DFT results

r²SCAN predicts that a (110)-oriented TaNb2Mn3 surface (#123) (4.3 Å film) has an average nearest-neighbour interatomic distance of 2.591 angstrom, a slab thickness between the outermost nuclei of 2.469 angstrom and a shortest nearest-neighbor distance of 2.570 angstrom. r²SCAN predicts that a (10-10)-oriented CaPtGe surface (#189) (6.1 Å film) has an average nearest-neighbour interatomic distance of 2.665 angstrom, a slab thickness between the outermost nuclei of 4.932 angstrom and a shortest nearest-neighbor distance of 2.531 angstrom. r²SCAN predicts that a (10-10)-oriented ScZr8 surface (#191) (14.9 Å film) has an average nearest-neighbour interatomic distance of 2.963 angstrom, a slab thickness between the outermost nuclei of 12.53 angstrom and a shortest nearest-neighbor distance of 2.858 angstrom. r²SCAN gives a (110)-oriented Ti2RuNi2Al5 surface (#123) (4.1 Å film) an average nearest-neighbour interatomic distance of 2.520 angstrom, a slab thickness between the outermost nuclei of 2.200 angstrom and a shortest nearest-neighbor distance of 2.415 angstrom. r²SCAN gives a (11-20)-oriented LaAuZnAs2 surface (#156) (6.5 Å film) an average nearest-neighbour interatomic distance of 2.589 angstrom, a slab thickness between the outermost nuclei of 4.992 angstrom and a shortest nearest-neighbor distance of 2.423 angstrom. GGA-PBEsol gives a (001) film of CdHgTe2 (about 12 Å thick (on the ordered crystal's own axes), with Se for the outermost Te) an average nearest-neighbour interatomic distance of 2.705 angstrom, a thickness t measured between outermost atomic centres of 9.545 angstrom and a nearest-neighbor distance between a substituted site and the rest of the film of 2.635 angstrom. GGA-PBEsol gives a (110)-oriented MnFe3Co surface (#44) (6.0 Å film) (remark: doubtful) an average nearest-neighbour interatomic distance of 2.397 angstrom, a slab thickness between the outermost nuclei of 4.046 angstrom and a shortest nearest-neighbor distance of 2.386 angstrom. r²SCAN predicts that the (100) surface of Sc4GeS3 (I4/mmm) (10.5 Å film) has an average nearest-neighbour interatomic distance of 2.570 angstrom, a slab thickness between the outermost nuclei of 8.492 angstrom and a shortest nearest-neighbor distance of 2.493 angstrom. r²SCAN predicts that a (10-10)-oriented AuIn surface (#194) (3.7 Å film) has an average nearest-neighbour interatomic distance of 2.775 angstrom, a slab thickness between the outermost nuclei of 2.130 angstrom and a shortest nearest-neighbor distance of 2.775 angstrom. GGA-PBEsol predicts that a (101)-oriented Fe8Si surface (#139) (9.3 Å film) has an average nearest-neighbour interatomic distance of 2.379 angstrom, a slab thickness between the outermost nuclei of 8.914 angstrom and a shortest nearest-neighbor distance of 2.350 angstrom. r2SCAN+D3(BJ) gives a sheet of Hf4PtS10 (C2/m) (1 layer) an average nearest-neighbour interatomic distance of 2.499 angstrom, a thickness t measured between outermost atomic centres of 3.061 angstrom, a lattice parameter a of 3.620 angstrom and a unit-cell edge length b of 30.69 angstrom. r²SCAN gives a (100)-oriented TiRhPtZn surface (#119) (4.0 Å film) an average nearest-neighbour interatomic distance of 2.557 angstrom, a slab thickness between the outermost nuclei of 2.484 angstrom and a shortest nearest-neighbor distance of 2.495 angstrom. GGA-PBEsol predicts that a (11-20)-oriented SrPtAl2 surface (#166) (6.5 Å film) has an average nearest-neighbour interatomic distance of 2.671 angstrom, a slab thickness between the outermost nuclei of 4.653 angstrom and a shortest nearest-neighbor distance of 2.426 angstrom. GGA-PBEsol predicts that a (110)-oriented RuCo2Al surface (#225) (6.1 Å film) has an average nearest-neighbour interatomic distance of 2.445 angstrom, a slab thickness between the outermost nuclei of 4.237 angstrom and a shortest nearest-neighbor distance of 2.388 angstrom. r2SCAN+D3(BJ) gives a sheet of Hf3Ti2Se8Te2 (#8) (1 layer) an average nearest-neighbour interatomic distance of 2.625 angstrom, a thickness t measured between outermost atomic centres of 3.439 angstrom, a lattice parameter a of 3.711 angstrom and a unit-cell edge length b of 32.22 angstrom. HSE predicts that a (010)-oriented Cd4HgS4Se surface (#44) (4.2 Å film) has an average nearest-neighbour interatomic distance of 2.472 angstrom, a slab thickness between the outermost nuclei of 3.103 angstrom and a shortest nearest-neighbor distance of 2.454 angstrom. GGA-PBEsol gives the (110) surface of SnSeTe (C2/m) (11.4 Å film) an average nearest-neighbour interatomic distance of 2.729 angstrom, a slab thickness between the outermost nuclei of 10.27 angstrom and a shortest nearest-neighbor distance of 2.592 angstrom. r²SCAN gives a (10-10)-oriented Sc4PdNi3 surface (#166) (3.9 Å film) an average nearest-neighbour interatomic distance of 2.477 angstrom, a slab thickness between the outermost nuclei of 3.042 angstrom and a shortest nearest-neighbor distance of 2.256 angstrom. r²SCAN gives a (110)-oriented Y2PtAl surface (#123) (10.0 Å film) an average nearest-neighbour interatomic distance of 2.940 angstrom, a slab thickness between the outermost nuclei of 7.671 angstrom and a shortest nearest-neighbor distance of 2.818 angstrom. r²SCAN predicts that the (101) surface of Hf2Ge (I4/mcm) (10.2 Å film) has an average nearest-neighbour interatomic distance of 2.748 angstrom, a slab thickness between the outermost nuclei of 8.672 angstrom and a shortest nearest-neighbor distance of 2.665 angstrom. GGA-PBEsol gives a (010)-oriented FePd6Au5 surface (#65) (6.0 Å film) an average nearest-neighbour interatomic distance of 2.702 angstrom, a slab thickness between the outermost nuclei of 4.015 angstrom and a shortest nearest-neighbor distance of 2.639 angstrom. r²SCAN predicts that the (010) surface of Mg4La2PtCu (Amm2) (6.5 Å film) has an average nearest-neighbour interatomic distance of 2.757 angstrom, a slab thickness between the outermost nuclei of 4.407 angstrom and a shortest nearest-neighbor distance of 2.659 angstrom. r²SCAN gives a (10-10)-oriented silicon(IV) oxide surface (#155) (4.6 Å film) an average nearest-neighbour interatomic distance of 1.602 angstrom, a slab thickness between the outermost nuclei of 2.339 angstrom and a shortest nearest-neighbor distance of 1.526 angstrom. GGA-PBEsol gives a (110) film of TiRuIrAl (about 11 Å thick, with Ga for the outermost Al) an average nearest-neighbour interatomic distance of 2.553 angstrom, a thickness t measured between outermost atomic centres of 8.962 angstrom and a nearest-neighbor distance between a substituted site and the rest of the film of 2.596 angstrom. r²SCAN predicts that a (110)-oriented TiIrO4 surface (#109) (9.3 Å film) has an average nearest-neighbour interatomic distance of 1.861 angstrom, a slab thickness between the outermost nuclei of 8.993 angstrom and a shortest nearest-neighbor distance of 1.790 angstrom. r²SCAN gives a (010)-oriented PtSbSe surface (#31) (5.2 Å film) an average nearest-neighbour interatomic distance of 2.439 angstrom, a slab thickness between the outermost nuclei of 4.447 angstrom and a shortest nearest-neighbor distance of 2.377 angstrom. r²SCAN predicts that the (001) surface of TaV2Si6 (C222) (19.2 Å film) has an average nearest-neighbour interatomic distance of 2.484 angstrom, a slab thickness between the outermost nuclei of 17.30 angstrom and a shortest nearest-neighbor distance of 2.418 angstrom. r²SCAN gives the (100) surface of FeRhCu2 (I-4m2) (7.3 Å film) an average nearest-neighbour interatomic distance of 2.529 angstrom, a slab thickness between the outermost nuclei of 5.623 angstrom and a shortest nearest-neighbor distance of 2.500 angstrom. r²SCAN gives a (100)-oriented SrCuPtGe2 surface (#119) (10.7 Å film) an average nearest-neighbour interatomic distance of 2.598 angstrom, a slab thickness between the outermost nuclei of 9.043 angstrom and a shortest nearest-neighbor distance of 2.430 angstrom. GGA-PBEsol predicts that the (11-20) surface of RbAmO2F2 (R-3m) (8.5 Å film) has an average nearest-neighbour interatomic distance of 2.156 angstrom, a slab thickness between the outermost nuclei of 6.802 angstrom and a shortest nearest-neighbor distance of 1.816 angstrom. r²SCAN gives a (11-20)-oriented C40 vanadium disilicide surface (9.8 Å film) an average nearest-neighbour interatomic distance of 2.455 angstrom, a slab thickness between the outermost nuclei of 8.997 angstrom and a shortest nearest-neighbor distance of 2.396 angstrom. r²SCAN predicts that a (100)-oriented La3Si2C2 surface (#139) (5.7 Å film) has an average nearest-neighbour interatomic distance of 2.158 angstrom, a slab thickness between the outermost nuclei of 3.762 angstrom and a shortest nearest-neighbor distance of 1.739 angstrom.